Simulation summary

V_O–NH complex near the o-Hf<sub>0.5</sub>Zr<sub>0.5</sub>O<sub>2</sub>(100)/a-SiO<sub>2</sub> interface, depth into orthorhombic Hf<sub>0.5</sub>Zr<sub>0.5</sub>O<sub>2</sub> from interface 1: 0.3 Å
functional: r2SCAN
remark: one site in one model; a metastable level in HSE06; the passivant doesn't stay bonded at the defect; the defect moves or rebonds away from this site; includes a wider rearrangement of the stack; its depth differs with its charge; the same calculation in HSE06 missed its lab check
thermodynamic transition level (+4/+3) with respect to the valence band maximum of orthorhombic Hf<sub>0.5</sub>Zr<sub>0.5</sub>O<sub>2</sub>: 1.23 eV

O vacancy with 2 N in place of 2 O beside it near the interface of orthorhombic Hf0.5Zr0.5O2(100) on amorphous Al2O3, 0.0 Å from interface 1 on the amorphous Al<sub>2</sub>O<sub>3</sub> side
functional: HISS
remark: one site in one model; the defect moves or rebonds away from this site; includes a wider rearrangement of the stack; the same calculation in HSE06 missed its lab check
thermodynamic transition level (0/-1) with respect to the valence band maximum of orthorhombic Hf<sub>0.5</sub>Zr<sub>0.5</sub>O<sub>2</sub>: 5.54 eV